DFT results

At the r2SCAN+rVV10 level, the etch step (*O)3SiH + HF(g) + NH3(g) → (*O)2SiHF + *OH + NH3(g) (HF breaking the Si-O back bond, with NH3 as the proton's relay) on α-cristobalite SiO2(101) with 4.9 Si-H per nm² (1.63 nm² cell) (remark: the saddle covers only a later part of the step) shows a Si-F distance at the transition state (a bond that the reaction forms) of 1.63 Å, a N-H distance at the transition state (a bond that the reaction forms) of 1.02 Å, a O-H distance at the transition state (a bond that the reaction forms) of 1.19 Å, a scissile F–H bond length in the transition structure of 2.30 Å, a scissile N–H bond length in the transition structure of 1.31 Å and a scissile Si–O bond length in the transition structure of 1.96 Å.
At the PW6B95-D3(BJ)//ωB97X-D3(BJ) level, the reactant complex of the gas-phase ligand exchange AlH(CH3)2 + AlI3 → AlH(CH3)I + Al(CH3)I2 (singlet) (remark: not checked against measurements) shows an enthalpy change from the free reactants at 298 K of -143.6 kJ/mol.
According to LAK on r2SCAN+rVV10 geometries, 2H-MoTe2 (P63/mmc) with Ta on 3.12% of the Mo sites (4.1×10²⁰ cm⁻³) (bulk layered crystal, periodic array of neutral dopants, at the undoped r2SCAN+rVV10 lattice, no spin-orbit coupling) (remark: the same calculation in HSE06 missed its lab check; the sampled k-points may miss some valleys) has a Drude effective mass of the pure host with as many valence-band holes on a homogeneous negative background of 1.15 m_0 and a bare plasma energy of the undoped host with the same number of holes in jellium of 0.698 eV.
At the detailed balance with unit sticking on optB88-vdW//rev-vdW-DF2 level, NH3 on Al/Co-terminated CoAl(110) (remark: the same calculation in rev-vdW-DF2 missed its lab check on binding energies) shows a log10 of the desorption rate constant in s⁻¹ at 200 °C of 6.8, a log10 of the desorption rate constant in s⁻¹ at 300 °C of 8.3 and a log10 of the desorption rate constant in s⁻¹ at 400 °C of 9.3.
According to r2SCAN on HSE06 geometries, the O self-interstitial paired with Sn substituting for Ga (O_i–Sn_Ga) in GaInO4Zn (space group P2/m) (Ga and Zn ordered in rows, charge 0, spin 1/2, about C1 symmetry, nucleus: O with 2 Zn at 1.98 Å, 1 O at 2.14 Å, 1 Ga at 2.21 Å and 1 Sn at 2.21 Å, part of the defect, 2.14 Å from the atom with the most spin) (remark: this charge is never the stable one) has an e²qQ/h for ¹⁷O of -5.35 MHz and a Voronoi spin population of the atom of 0.378 electrons.
At the HSE06 level, Ga0.75Sc0.25N (wurtzite), La content 4.17% of cation sites (stress-free, one quasi-random Ga34Sc12La2N48 cell) (remark: not checked against measurements) shows a squared thickness-mode coupling factor k_t² of 7.8 %.
According to scalar-relativistic ωB97M-V, an isolated neutral O–Ta atom pair (lowest electronic state found, head-on collision, by centre-of-mass energy) (remark: not checked against measurements; lacks spin-orbit coupling, which matters here) has a r_min(E = 1 eV) of 1.296 Å, a r_min(E = 3 eV) of 1.267 Å, a r_min(E = 10 eV) of 1.190 Å, a r_min(E = 30 eV) of 1.058 Å and a r_min(E = 100 eV) of 0.862 Å.
According to ωB97M-V//ωB97X-D3(BJ), the gas-phase dissociative electron attachment e⁻ + TiCl3(OMe) → TiCl3⁻ + OCH3 (remark: not checked against measurements; unsure, as CCSD(T) disagrees) has a thermodynamic threshold (T = 0 K) of 1.63 eV.
According to ωB97M-V/SMD//B3LYP-D4, the aqueous cleavage of the Si-Ge bond of Si(GeH3)(OH)2-GeH3 (a cluster model of SiGe) by two HF (3 further explicit waters, etchant at 1 mol/L, its parts already together, associative path) (remark: this method missed its lab check; ωB97M-V's barriers for Ge and SiGe are far above those from measured etch rates) has a gas-phase electronic energy term in the Gibbs free energy barrier ΔG‡ at 25 °C of 24.5 kJ/mol, a continuum solvation contribution to the Gibbs energy of activation at 25 °C of -26.2 kJ/mol, a zero-point vibrational energy (ZPVE) contribution to the Gibbs energy of activation at 25 °C of 8.5 kJ/mol, a thermal enthalpy contribution to the Gibbs free energy of activation at 25 °C of -1.9 kJ/mol and a −TΔS‡ at 25 °C of 58.2 kJ/mol.
According to PBEsol at r2SCAN's lattice, the O self-interstitial paired with Si substituting for Hf (O_i–Si_Hf) in m-HfO2 (charge +1, at a 3-fold site of O, C1 symmetry, local vibrational mode: the only one, mainly a stretch of O-O) (remark: its lab check passed, but had no case like this) has a harmonic frequency of 1030 1/cm.
According to r2SCAN-D4//PBE0-D3(BJ), the gas-phase reaction As(NiPr2)3 → AsH(NiPr2)2 + iPrN=CMe2 (remark: not checked against measurements) has a ΔH‡_298K for a single step of 233.4 kJ/mol.
At the r2SCAN level, an interstitial H atom (H_i) in cubic AsB (space group F-43m) (in its lowest form at each charge) (remark: not checked against measurements) shows a ΔV_rel (q = +1, E_F = E_V) of 8.3 Å3, a charge-state +1 relaxation volume, Fermi level pinned to the conduction band edge of 7.2 Å3, a min. slope of formation energy vs. (001) biaxial tensile strain across orientational variants of the defect, q = +1, E_F = VBM of -115 meV/%, an upper bound over defect orientations of the formation energy change per unit tensile biaxial strain in the (001) plane, charge +1, Fermi level at VBM of -111 meV/%, a strain derivative of the defect formation energy for uniaxial stress along [110] (tensile strain positive), charge state +1, E_F at the VBM, minimum over defect orientations of -88 meV/% and a maximum strain derivative of the defect formation energy over orientations, uniaxial tension along [110], charge state +1, Fermi level at the VBM of -24 meV/%.
According to ωB97M-V//ωB97X-D3(BJ), gaseous CClBr2 (name: dibromochloromethyl radical) has a C 2p weight in the excess-electron MO of the relaxed anion of 36 %, a Br 4p weight in the excess-electron MO of the relaxed anion of 29 %, a C 2s weight in the excess-electron MO of the relaxed anion of 20 %, a Cl 3p weight in the excess-electron MO of the relaxed anion of 12 % and a √⟨r²⟩ of the excess-electron orbital at the anion's equilibrium structure of 1.9 Å.
According to ωB97M-V//ωB97X-D3(BJ), gaseous CBr2I (name: dibromoiodomethyl radical) has a C 2p character of the orbital vacated on vertical ionization of 48 %, a Br 4p character of the orbital vacated on vertical ionization of 29 %, an I 5p character of the orbital vacated on vertical ionization of 17 % and a hole-orbital RMS radius (vertical ionisation) of 1.9 Å.
At the r2SCAN+rVV10 level, the Pt(111)/w-Al0.67Sc0.33N(0001)/Pt(111) capacitor in short circuit (8 cation planes thick, ordered alloy with zigzag chains of the rarer cation, fcc Pt strained to fit the film, abrupt single-domain model, with 2/3 N added for each outermost cation at its top interface, polarized away from the top interface) (remark: not checked against measurements) shows a bulk value of the average out-of-plane cation–anion polar shift of 0.50 Å.
According to rev-vdW-DF2//PBE0-D3(BJ), the gas-phase reaction CH3CH2CH3 → C2H5 + CH3 has a Δ_rH(298 K) of 365.4 kJ/mol.
At the r2SCAN + SOC + Boltzmann transport with a constant mean free path level, CoNb4P (space group P4/mcc) (r2SCAN structure) (remark: not checked against measurements) shows a Δρ_⊥/ρ_0 (orbital, averaged over three axes, Bλ = 100 T·nm) of 3.9 %, a Δρ_⊥/ρ_0 (orbital, averaged over three axes, Bλ = 1000 T·nm) of 100 %, a longitudinal Lorentz-force magnetoresistance Δρ/ρ_0 (three-axis mean, B × mean free path = 100 T nm) of 1.6 % and a longitudinal Lorentz-force magnetoresistance Δρ/ρ_0 (three-axis mean, B × mean free path = 1000 T nm) of 22 %.
At the r2SCAN+rVV10 level, the reaction Si-Si + HF → Si-F + H-Si of one molecule with one Si-Si bond in silicon-rich hydrogenated amorphous silicon nitride (SiN:H) with 13% H (modelled as Si52N56H16) (at one 2.33 Å bond picked as typical, with the attacked Si bonded to 3 N and 1 Si, and the leaving Si to 2 N and 2 Si at angles of 102°, 111° and 134° to the bond, before the molecule comes) (remark: the glass is a bond-switching model) shows a Bader charge on the attacked Si atom of 2.49 e and a Bader charge on the leaving Si atom of 1.45 e.
According to transition-state theory on r2SCAN-D4//PBE0-D3(BJ), the gas-phase reaction AsMe3 + H2O → AsMe2(OH) + CH4 (remark: not checked against measurements; the barrier from the reactants' complex may be much higher) has a log10 of the rate per molecule in s⁻¹ at a co-reactant partial pressure of 100 Pa and 200 °C of -22.5, a log10 of the rate per molecule in s⁻¹ at a co-reactant partial pressure of 100 Pa and 300 °C of -18.0 and a log10 of the rate per molecule in s⁻¹ at a co-reactant partial pressure of 100 Pa and 400 °C of -14.8.
At the r2SCAN level, off-center H on Ni's site in Ni2Si (space group Pnma) (the 4c Ni site whose nearest neighbor is Si at 2.32 Å) (remark: not checked against measurements) shows a relative formation energy of H (most stable site = 0) under extreme Ni-rich conditions, at which a native defect forms at no energy cost of 1.51 eV, a relative formation energy of H (most stable site = 0) under extreme Si-rich conditions, at which a native defect forms at no energy cost of 0.00 eV and a defect formation energy relative to the lowest-energy H site, with chemical potentials halfway between their extremes of 0.23 eV.
At the B3LYP-D4/C-PCM with no outer waters level, the aqueous species Co(C2H7NO)2(H2O)2²⁺ (octahedral, quartet, ligand bound by 2 alcohol OH and 2 amine N, protonated at coordinated alcohol O ×2; ligand, in any protonation state: ethanolamine) shows a Co-N(amino) bond length of 2.125 Å, a bond length from Co to the ligand's alcohol OH of 2.182 Å, a minimum Co–O(H2O) bond distance of 2.123 Å and a length of the longest cobalt–water bond of 2.157 Å.
According to ωB97M-V/SMD//B3LYP-D4, aqueous ZrF3-NHZr(OH)3 (before any attack on the bond shown by the dash) has a Zr(central)–N(leaving) Wiberg index of 1.05, an IAO partial charge of the central Zr of 1.94 e, an IAO charge on the leaving N of -1.04 e, a HOMO level of -9.809 eV and a LUMO energy (may be a diffuse state) of 0.483 eV.
At the r2SCAN+rVV10 level, a lone Pt adatom at an A-type step edge on the Pt(111) surface (remark: this method missed its lab check on metal adatoms; the slab's magnetism may be an artefact) shows an E_ads at the step foot (vs. free atom, negative = bound) of -5.754 eV.
According to r2SCAN, W on Nb's site in ferroelectric LiNbO3 (space group R3c) (remark: this charge state isn't settled) has a Bader charge of the W atom in charge state -1 of 2.87 e.